First-principles data

Within r²SCAN, Fe1 Pt3 Y2 (space group R-3m, no. 166) is found to have a maximum magnetic moment on an individual atom of 3.09 Bohr magnetons, a spontaneous magnetization of 0.30 T, an absolute value of the spin polarization at EF of 1 % and a lowest energy among non-FM spin configurations, referenced to FM of 7 meV per magnetic atom.